{"formula": "Mo substitution for Si at the (011) TB of C54 TiSi2", "case": "1.13 nm² of boundary area per solute atom, cell axes in order of increasing length a, b, c", "xc": "RPBE", "remark": "not checked against measurements", "impurity segregation energy at the most favourable site with respect to a substitutional lattice site in bulk TiSi2 (negative = exothermic) [eV]": -0.37}